Formula; System; Method; Length of its H-O bond to the surface (before the kick) [Å]; Bader charge of the kicked H (before the kick) [e]; Mean Bader charge of the O bonded to it (before the kick) [e]
rearranged form of bare monoclinic HfO2(001), then modified (added HCl: 0.9 per nm²); recoil ejection of H from the surface, outward normal impulse on an outermost hydrogen atom bound to 1 surface oxygen atom, 1.06 nm² simulation cell at 0 K; DFT-r2SCAN; 0.96; 0.68; -1.35